Within DFT (r2SCAN), Sc5AlN6 in C2/m is found to have a B0 of 219 GPa.
Within DFT (PBEsol), Al₅GeP₄ in R3m, rhombohedral is found to have a B0 of 80 GPa.
CaLa2Pd2 in R-3 was studied in DFT (r2SCAN), where its B0 equals 49 GPa.
Ba₂LuHfHO₅ in P4/mmm, tetragonal was studied in DFT (r2SCAN), where its B0 equals 136 GPa.
Within DFT (r2SCAN), Ni₂Pd₄GaSi₅ in Pmn2₁, orthorhombic is found to have a B0 of 164 GPa.
Nb₂Ni₅Pd in P2₁/m, monoclinic was studied in DFT (r2SCAN), where its B0 equals 225 GPa.
Zn₂Be₂Se₃S in C2, monoclinic was studied in DFT (r2SCAN), where its B0 equals 76 GPa.
Within r2SCAN+rVV10, SrAgSF in P4/nmm, tetragonal is found to have a B0 of 68 GPa.
Ba₂Pt₂O₅ in P2₁/m, monoclinic was studied in r2SCAN+U, where its B0 equals 68 GPa.
Within DFT (r2SCAN), Ir₂SnSb₄Te in Pnnm, orthorhombic is found to have a B0 of 103 GPa.
Fe8VO3(PO4)(P2O7)3 in P1 was studied in r2SCAN+U, where its B0 equals 105 GPa.
Within DFT (r2SCAN), Li₄Ru₆Ga₂Al₅ in I4/mmm, tetragonal is found to have a B0 of 64 GPa.
Within r2SCAN+rVV10, CdZnS₂ in R32, rhombohedral is found to have a B0 of 55 GPa.
alpha-Cs2MoO4 in Pnma was studied in r2SCAN+U+rVV10, where its B0 equals 26 GPa.
Within DFT (PBEsol), La6IrGa2 in P-62m is found to have a B0 of 55 GPa.
Ca₃NiP₂ in Pnma, orthorhombic was studied in DFT (r2SCAN), where its B0 equals 60 GPa.
Within DFT (r2SCAN), AlTa₃N₄ in P6₃/mmc, hexagonal is found to have a B0 of 341 GPa.
Within r2SCAN+rVV10, Ta₃Te₂ in C2/m, monoclinic is found to have a B0 of 50 GPa.
Within DFT (r2SCAN), Ba₂₄Zr₃RuO₃₁S in Pmm2, orthorhombic is found to have a B0 of 76 GPa.
CsAgHg₂Si₂Te₆ in P1̄, triclinic was studied in r2SCAN+rVV10, where its B0 equals 15 GPa.
La₄PtGa₃ in Pmm2, orthorhombic was studied in r2SCAN+rVV10, where its B0 equals 60 GPa.
Rb₅Gd₂Sc₃O₁₀ in Cmcm, orthorhombic was studied in r2SCAN+rVV10, where its B0 equals 99 GPa.
Within DFT (r2SCAN), CoRh₃ in P6₃/mmc, hexagonal is found to have a B0 of 256 GPa.
MgFe5O9 in P-1 was studied in r2SCAN+U, where its B0 equals 196 GPa.
ZrAu2 in I4/mmm (no spin) was studied in DFT (r2SCAN), where its B0 equals 159 GPa.
Within r2SCAN+rVV10, Sr₄O₃ in Pm3̄m, cubic is found to have a B0 of 68 GPa.
Within DFT (PBEsol), Y₅Ni₁₀Cu₂ in Imm2, orthorhombic is found to have a B0 of 124 GPa.
Within DFT (r2SCAN), LaNiAl in P6̄2m, hexagonal is found to have a B0 of 77 GPa.
TiGe₃O₈ in C2/m, monoclinic was studied in DFT (r2SCAN), where its B0 equals 247 GPa.
Within r2SCAN+rVV10, La₂ON in I4₁/amd, tetragonal is found to have a B0 of 137 GPa.
Ba₅Sr₂O₅(O₂)₂ in I4/mmm, tetragonal was studied in DFT (r2SCAN), where its B0 equals 78 GPa.
Cu₃Zn₂Al in P3̄m1, trigonal was studied in DFT (r2SCAN), where its B0 equals 136 GPa.